## BaTiO3 in P4mm, tetragonal perovskite structure, in tension along [101], other stresses relaxed
DFT (r2SCAN) results
remark: in r2SCAN the structure is unstable, or nearly so, even before it's strained
bond distance r_Ti–O (bond with the largest elongation, ε_tensile = 0%): 1.993 Å
bond distance r_Ti–O (bond with the largest elongation, ε_tensile = 1%): 2.221 Å
bond distance r_Ti–O (bond with the largest elongation, ε_tensile = 1.38%): 2.239 Å
bond distance r_Ti–O (bond with the largest elongation, ε_tensile = 1.75%): 2.255 Å
bond distance r_Ti–O (bond with the largest elongation, ε_tensile = 2.5%): 2.278 Å
bond distance r_Ti–O (bond with the largest elongation, ε_tensile = 5%): 2.357 Å